First-principles data

| crystal | space group | case | functional | result | experiment |
|---|---|---|---|---|---|
| KBa$_{6}$SrBi$_{3}$Te$_{3}$ | R3 | - | r²SCAN+rVV10 | mean atomic volume 41 Å3/atom | - |
| La$_{4}$Ga$_{6}$O$_{15}$ (210) surface | Ima2 | - | r2SCAN meta-GGA | surface energy γ 1.2 J/m^2 | - |
| TiWAs$_{4}$ (001) surface | C2/m | sites: 1 | RPA, on RPBE's structures | adsorption energy ΔE$_{ads}$ of H at the random-phase approximation (RPA) level 0.03 eV | - |
| HfZr$_{2}$C$_{2}$ | C2/c | copper dissolved at low concentration | r2SCAN meta-GGA | Cu solution enthalpy 1.78 eV; ΔH$_{sol}$(Cu) at saturation 2.15 eV; relaxation volume of the Cu solute 9.8 Å3; enthalpy of solution at saturation relative to that from the pure element 0.37 eV | - |
| Na14Cd3Sb4O20 | P1 | - | a learned potential, on a structure that the potential relaxed and DFT didn't | equilibrium volume V$_{0}$ from ML force field relaxation only (no DFT relaxation) 12.11 Å3/atom; MLIP formation energy (MLIP-relaxed structure, no DFT relaxation) -1.777 eV/atom; ΔE$_{MLIP}$ vs. competing phases (MLIP-relaxed, not DFT-relaxed) 24 meV/atom | - |
| Sc2Si2Te3Se3 | P1 | - | r2SCAN meta-GGA | bulk modulus B 19 GPa | - |
| Nb$_{35}$ReN$_{18}$ (20$\bar{1}$) surface | Cm | - | r2SCAN meta-GGA | surface energy γ 2.6 J/m^2 | - |
| Dy$_{2}$MgGeO$_{6}$ | P2$_{1}$/c | - | HSE06, of the electrons alone, at long wavelengths | birefringence Δn 0.035; refractive index 1.944 | - |
| CaTa2O6 | Pnma | (201) surface | r2SCAN meta-GGA | ionisation energy 6.2 eV | - |
| MnTi$_{3}$N$_{4}$ (100) surface | Pm$\bar{3}$m | - | r2SCAN meta-GGA | surface energy γ 1.3 J/m^2 | - |
| CaMgSi$_{2}$O$_{6}$ diopside (010) surface | - | - | r2SCAN meta-GGA | surface energy γ 1.1 J/m^2 | - |
| ZrNbCAs | P$\bar{6}$m2 | - | r2SCAN meta-GGA | bulk modulus B 195 GPa | - |
| Ta$_{2}$VCo$_{3}$ | P6$_{3}$/mmc | - | r2SCAN meta-GGA | formation energy from the elements -0.2 eV/atom | - |
| CoGeTeO$_{6}$ | P$\bar{4}$2$_{1}$m | - | r²SCAN+U | maximum magnetic moment on an individual atom 2.58 μ_B; unsigned degree of spin polarisation at E$_{F}$ 0.00 %; lowest energy among non-FM spin configurations, referenced to FM -7.7 meV per magnetic atom | - |
| Ge$_{3}$N$_{4}$ | R3c | - | r2SCAN meta-GGA | formation energy from the elements -0.1 eV/atom | Ge3N4 (phase not stated): formation enthalpy -15.1 kcal/mol (298 K) |
| Ni$_{12}$Zn$_{3}$GaN$_{3}$ | R$\bar{3}$m | - | a calculation of the electrons' pair interaction (RPA screening on LDA's bands, with Morel-Anderson retardation) | Coulomb pseudopotential μ* for a phonon energy of 25 meV 0.15 | - |